Crystal & Case & Method & Remark & Result \\
\hline
clean (110)-oriented RuAl surface & surface Ru atom (bonded to 6 Al and 4 Ru, and to Ti of the adsorbate; level with the adsorbate-free surface's top heavy atom) beside reacted TiBr4 (split into Br3Ti (on Al and Ru) and Br (on Ru)), coverage 1.00 per nm² & PBEsol ΔSCF on r2SCAN+rVV10 geometries & its lab check passed, but had no case like this; its calibration, in a metal, may not carry over; other products may be lower & EB(Ru 3d5/2) (EF = 0, calibrated to one experimental line) 279.15 eV \\
titanium mononitride & substitutional Ru impurity at the Ti site (Ru_Ti) & PBEsol & not checked against measurements & isotropic elastic dipole (positive for lattice expansion) 1.1 eV \\